gaseous dmp⁻, singlet, anion of: 3-dimethylaminopropyl radical by ωB97X-D3(BJ) -> bond distance R(C-C) 1.532 Å, C-H bond length (min.) 1.102 Å, longest bonded C–H distance 1.123 Å, C-N bond length (min.) 1.446 Å, longest bonded C–N distance 1.477 Å